Calculated properties

| crystal | symmetry | functional | result |
|---|---|---|---|
| La₂CoZnN | #123 | r²SCAN | real dielectric function ε1(633 nm) -3.5; ε2 at 633 nm 17 |
| Mg₄Au₃As | #166 | r²SCAN | N(EF) with SOC 0.28 per eV per atom |
| CaMgCl₄ | #10 | r²SCAN+rVV10 shifted to the HSE06 gap | direct absorption edge (α = 1 μm⁻¹) 6.66 eV; calculated energy difference ΔE (absorption onset minus band gap) 0.30 eV; direct absorption edge (α = 10 μm⁻¹) 7.36 eV; 589 nm absorption coefficient due to k-conserving transitions 0.00 per μm; η_max of an ideal 0.5 μm thick solar cell (direct transitions only) 0.0 % |
| NpBe2Si2 | P4/nmm | r²SCAN | occupation n_6d per Np atom 2.6; occupied Np 6d band center relative to the Fermi level -3.97 eV; occupation n_5f per Np atom 4.2; occupied Np 5f band center relative to the Fermi level -1.14 eV; occupation n_3p per Si atom 2.5; occupied Si 3p band center relative to the Fermi level -4.05 eV |
| Rb2CrAs2 | Ibam | r²SCAN+rVV10 | electric field gradient Vzz at Rb -2.98 ×10²¹ V/m²; Rb-site field-gradient asymmetry parameter 0.26; absolute value of the nuclear quadrupole coupling constant of rubidium 9.63 MHz; highest pure quadrupole resonance frequency of rubidium 4.87 MHz; electric field gradient Vzz at Cr -3.46 ×10²¹ V/m²; Cr-site field-gradient asymmetry parameter 0.06 |
| LaAl₃Si₂ | #191 | r²SCAN | Bader volume averaged over La sites 22.9 Å³; Bader volume averaged over Al sites 12.2 Å³; Bader volume averaged over Si sites 26.8 Å³ |
| BiAsO₄ | #63 | r²SCAN | hole eff. mass (a direction) 0.65 m_e; mh* along c 0.68 m_e; effective hole mass parallel to b 4.0 m_e |
| Ag₇SnSe₆ | #146 | r²SCAN | formation energy -0.13 eV per atom |